Task: estimate the HSE06-D3(BJ)//r²SCAN+rVV10 result for the etch step (*Si)2(*SiH)Si• + PF5(g) → (*Si)2(*SiH)SiF + PF4(g) (the dangling bond taking F from PF5) on H-terminated Si(100)-(2×1) (one H per dimer atom) (1.18 nm² slab model) (remark: not checked against measurements).
Answer: adsorption energy before reaction (negative if bound) -0.25 eV